Computed values

According to RPBE//rev-vdW-DF2, CH$_{2}$CH on O-precovered Mo(110) (8.0 O/nm²) (1.12 nm² cell) (remark: the same calculation in rev-vdW-DF2 missed its lab check on clean surfaces; the layer rearranges into a higher form than its reference, and a lower one may exist; an adsorbed state may be short-lived) has a change in adsorbate binding energy from the clean surface (positive = weakened, negative = strengthened) of 0.95 eV.